Computed values

(001) alpha-magnesium sesquicarbide surface, 7.4 Å thin film / MS-PBEl / E_vac − E_VBM: 3.62 eV
PtSnGe (F-43m) / PBEsol / elastic tensor component C44: 14.13 GPa / isotropic Poisson ratio (VRH): 0.427 / vL (polycrystal): 3.652 km s⁻¹ / polycrystalline shear wave velocity: 1.300 km s⁻¹ / θD^el: 161.2 K
IrTaSi (Pnma), Ag replacing Ir, 25% Ag-doped / HSE06 / density of electronic states g(E) within roughly 0.4 eV on either side of the Fermi level: 0.331 states/eV per atom
(010) Cu2Ba3O5 surface (Immm), 4.0 Å thin film / HSE12s+SOC / computed minimum vertical band gap: 0.554 eV
NiMn3 (I4/mmm) / PBEsol (remark: doubtful) / vL (polycrystal): 6.563 km s⁻¹ / polycrystalline shear wave velocity: 3.959 km s⁻¹ / θD^el: 594.4 K
MgHfCuZn (F-43m), (110) surface, 6.7 Å film / HISS / computed band-gap energy: 0.00 eV
AgCu3Al3 (R3m), (11-20) surface, 6.9 Å film / LDA / work function: 4.39 eV
Sn3AuSb2 (I4/mmm) / r2SCAN / density of electronic states g(E) within roughly 0.4 eV on either side of the Fermi level: 0.426 states/eV per atom